Crystal	Space group	Case	Method	CBM effective mass [mₑ]
SnRhTiLi	F-43m	at the lattice parameters of LiZrRhSn	r²SCAN	0.97